DFT results

ωB97M-V/SMD//B3LYP-D4 with no outer waters run on [Fe(H₂O)₆]³⁺ + C₃H₁₀N₂ ⇌ [Fe(C₃H₁₁N₂)(OH)(H₂O)₄]³⁺ + H₂O in water, ligand, in any protonation state: 1,3-diaminopropane (remark: this method missed its lab check; the method's mean absolute error on like measurements is 8.1 log units) finished: log10 of the binding constant at 25 °C = 19.4, standard Gibbs energy of reaction at 25 °C = -110.5 kJ/mol
PBE0-D3(BJ)//ωB97X-D3(BJ) run on gas-phase proton-transfer reaction GeCl₄ + N₂H₄ → GeCl₃NHNH₂ + HCl finished: reaction enthalpy at 298 K = 34.0 kJ/mol
r2SCAN meta-GGA run on am-InGaZnO₄, O atom (bonded to 1 In, 1 Ga and 2 Zn; 3.50 Å from the defect) at an O vacancy holding one H (charge -1; as H on metal; the missing O was bonded to 1 Ga and 3 Zn; nearest metals Zn at 1.8 Å, Zn at 1.9 Å, Zn at 2.0 Å, Ga at 3.0 Å and In at 3.3 Å) (remark: not checked against measurements; a learned potential made the glass; it may ionize in a larger cell; metals trap two of the electrons, and in HSE06 such forms are almost never as stable as charge +1; without the cell's charged background, about 0.2 eV higher per unit of positive charge; with the core hole its sign may differ) finished: initial-state O 1s binding-energy shift (relative to its element's mean in the defect-free film) = 0.14 eV, initial-state O 1s binding-energy shift (relative to the same atom without the defect) = -0.57 eV
transition-state theory on HSE06-D3(BJ)//r2SCAN+rVV10 (no better than guessing on published processes) run on a-WO₃ vs. a-SiO₂ substrate pair (the former modeling W native oxide with 4.1 OH/nm², the latter with 4.1 OH/nm²), initial uptake of tricarbonyl(trimethylenemethane)ruthenium after the inhibitor (dimethylamino)trimethylsilane (100 Pa; a layer with a one-molecule gap in each cell wherever it stays), precursor at 10 Pa (remark: r2SCAN+rVV10 missed its lab check on sticking probabilities; first steps on ideal surfaces, not a film's selectivity; one patch of a glass that a learned potential made; the reference surface relaxed to a lower form; the slab has a lower form; this approach missed its lab check on selectivity; uptake on SiO2 is rough; uptake on oxidised W is rough) finished: log10 of the uptake rate on oxidised W over that on SiO2 (150 °C) = 3.6
HSE06 + one-dimensional multiphonon theory run on diamond cubic Si [Fd-3m], vacancy of Si next to interstitial Li, net spin 3 μB at charge 0 and 2 μB at charge -1 (remark: the spin is unsure; the carrier changes its orbital on the way; from an extrapolated curve; such values missed their lab check badly, and real capture can be far faster) finished: direct multiphonon capture cross-section at 300 K (electron capture at charge 0) = 1.8e-16 cm², direct multiphonon capture cross-section at 150 K (electron capture at charge 0) = 4.5e-17 cm², direct multiphonon capture cross-section at 450 K (electron capture at charge 0) = 3.2e-16 cm², direct multiphonon capture coefficient at 300 K (electron capture at charge 0) = 3.8e-09 cm³/s, activation energy of the capture cross-section near 300 K (electron capture at charge 0) = 0.04 eV
PBE0-D3(BJ) run on gaseous Y(hfac)3, hfac: hexafluoroacetylacetonato finished: Y-O distance (centre to ligand) = 2.247 Å, intrinsic atomic orbital charge on the central Y = 1.49 e, Bader charge on the central Y = 2.36 e
r2SCAN+rVV10 run on α-cristobalite SiO₂(101) terminated by 4.9 non-geminal single silanol groups per nm², reaction Hf-O-H* + GaMe3 → Hf-O-GaMe2* + CH4 (next cycle's ligand exchange; following O-H* + HfCl4 → O-HfCl3* + HCl and then O-HfCl3* + H2O → O-HfCl2(OH)* + HCl and then O-HfCl2(OH)* + H2O → O-HfCl(OH)2* + HCl and then O-HfCl(OH)2* + H2O → O-Hf(OH)3* + HCl; the grafted Hf is bonded to one O and one OH of the surface), 1.63 nm² cell finished: Bader charge of the reacting O atom at the transition state = -1.29 e, Bader charge of the reacting H atom at the transition state = 0.49 e, Bader charge of the reacting Ga atom at the transition state = 1.43 e, Bader charge of the reacting C atom at the transition state = -0.46 e
rev-vdW-DF2//r2SCAN+rVV10 run on clean Si(001)-2×1 with a single As atom at the nearest non-bonded equivalent surface site, reaction BH3(g) → BH2* + H* (dissociative adsorption) at the two atoms of one dimer (bare Si and bare Si), 2.36 nm² cell (remark: not checked against measurements) finished: adsorption energy before reaction (negative if bound) = -1.98 eV, reaction energy (from the separated reactants to the product) = -1.98 eV
r2SCAN meta-GGA run on amorphous oxide with a metal composition of In:Ga:Zn = 4:2:3, Zn atom (bonded to 4 O; to 5 O without the defect; 2.73 Å from the defect) at an O vacancy (charge 0; the missing O was bonded to 1 In, 1 Ga and 1 Zn; nearest metals In at 1.4 Å, Zn at 1.9 Å, Zn at 2.7 Å, Ga at 3.1 Å and In at 3.4 Å) (remark: such values missed their lab check; a learned potential made the glass) finished: quadrupole coupling C_Q of ⁶⁷Zn = 40.0 MHz, field-gradient asymmetry η = 0.28
ωB97M-V/C-PCM//B3LYP-D4 run on the aqueous cleavage of the Si-O bond of SiF3-OGe(OH)3 (a cluster model of SiGe's oxide) by HF with H3O⁺, 3 further explicit waters, etchant at 1 mol/L, its parts already together, associative path (remark: this method missed its lab check) finished: Gibbs energy barrier at 25 °C (largest rise from the reactants or any minimum reached first) = 59.6 kJ/mol, log10 of the Eyring rate per bond in s⁻¹ (25 °C, 1 mol/L of preassociated etchant) = 2.3
r2SCAN+rVV10//rev-vdW-DF2 run on reaction cyclo[CH2CH2CH2CH2CH2]* → cyclo[CH2CH2CH2CH2CH]* + H* on Si-terminated ZrSi2(021) (axes c < a < b) (remark: the same calculation in rev-vdW-DF2 missed its lab check; the barrier may be too low, as DFT didn't follow the whole path) finished: activation barrier from the adsorbed reactant = 1.21 eV, energy of the transition state relative to the gas-phase reactant = 0.79 eV
HSE06 hybrid DFT run on P on Si's site with added H near the interface of SiO2 on Si(001), 3.7 Å into the Si from interface 1 (remark: one site in one model; its depth differs with its charge; this method missed its lab check) finished: isotropic Si-29 hyperfine coupling of the atom with the most spin (charge state +1) = -340.9 MHz
ωB97X-D3(BJ) run on the gas-phase ligand exchange WCl5 + AlI3 → WCl4I + AlClI2 finished: W-I distance (new bond in the first product) = 2.55 Å, W-I Mayer bond order (new bond in the first product) = 1.29, Hirshfeld charge on the W in the first product = 0.45 e
ωB97X-D3(BJ) run on gaseous GeMe3(OAc), name: (acetato)trimethylgermane finished: Hirshfeld charge on the Ge atom = 0.48 e, Hirshfeld charge on each methyl ligand = -0.08 e, Hirshfeld charge on the acetato ligand = -0.27 e
scalar-relativistic PBE0 run on pair of neutral Cl and Tc atoms in vacuum, lowest electronic state found, spin-unrestricted (remark: unlike r2SCAN's) finished: net number of unpaired spins (1.3 Å apart) = 0.00, net number of unpaired spins (1.4 Å apart) = 2
HSE06 hybrid DFT run on N_O in amorphous In-Ga-Zn-O (In:Ga:Zn = 3:1:2), at an O site originally bonded to Zn at 1.93 Å, Zn at 1.94 Å, In at 2.05 Å (remark: a learned potential made the glass; not checked against measurements, and a related check on crystals missed; the RPA puts such levels lower in energy; one site in one model) finished: transition level below conduction band (+1/-1) = 0.57 eV